First-principles data

Crystal, Symmetry, Case, Theory, Remark, Result
DyAl₃, "Pm3̄m, #221", temperature: 300, Boltzmann equation in r²SCAN, "without scattering by electrons; metallic, and in good metals electrons carry most of the heat; the lattice part leaves out scattering by electrons, so may be too high", mean lattice thermal conductivity at 300 K by the Boltzmann equation in r2SCAN 12.02 W/(m K); lattice thermal conductivity in its worst direction at 300 K by the Boltzmann equation in r2SCAN 12.02 W/(m K); ratio of the best direction's lattice thermal conductivity to the worst's at 300 K by the Boltzmann equation in r2SCAN 1.00
SrMg₂Sb₂, "P3̄m1, #164", temperature: 300, Boltzmann equation in r²SCAN, -, "mean lattice thermal conductivity at 300 K by the Boltzmann equation in r2SCAN 7.55 W/(m K); lattice thermal conductivity in its worst direction at 300 K by the Boltzmann equation in r2SCAN 7.05 W/(m K); ratio of the best direction's lattice thermal conductivity to the worst's at 300 K by the Boltzmann equation in r2SCAN 1.11; mean width of the phonons, as a share of their frequency, at 300 K by the Boltzmann equation in r2SCAN 0.94 %; share of the lattice thermal conductivity that is tunnelling between modes at 300 K by the Boltzmann equation in r2SCAN 0.97 %"
half-Heusler ZrPdSn, -, temperature: 300, Boltzmann equation in r²SCAN+rVV10, -, "mean lattice thermal conductivity at 300 K by the Boltzmann equation in r2SCAN 15.91 W/(m K); lattice thermal conductivity in its worst direction at 300 K by the Boltzmann equation in r2SCAN 15.91 W/(m K); ratio of the best direction's lattice thermal conductivity to the worst's at 300 K by the Boltzmann equation in r2SCAN 1.00; mean width of the phonons, as a share of their frequency, at 300 K by the Boltzmann equation in r2SCAN 0.39 %; share of the lattice thermal conductivity that is tunnelling between modes at 300 K by the Boltzmann equation in r2SCAN 0.33 %"